First-principles data

rev-vdW-DF2 gives the band of the O-H stretch of weakly hydrogen-bonded OH bonded to Si (the higher in wavenumber of 2 such; one mode per cell) at the reacting site before the step O-HfBr3* + NH3 → O-HfBr2(NH2)* + HBr (earlier: HfBr4 binds at O-H and loses Br as HBr) on α-cristobalite SiO2(101) with a single-silanol density of 4.9 nm⁻² (1.6 nm² surface cell) (remark: such values missed their lab check in r2SCAN+rVV10) a harmonic frequency of 3643 cm^-1.
r2SCAN+rVV10 gives the band of the rock of CH3 bonded to C (mixed with the C-C stretch of CH3 bonded to C; the 3rd highest in wavenumber of 5 such; 4 modes per cell) at the reacting site after the step SiH3(NiPr2) → SiH3* + NiPr2* on clean Ru(0001) surface (1.0 nm² surface cell) (remark: such values missed their lab check in r2SCAN+rVV10; the product may have lower forms) an intensity-weighted mean harmonic frequency of 905 cm^-1 and a harmonic wavenumber ν̃ of the deuterated analogue (D instead of H) of 683 cm^-1.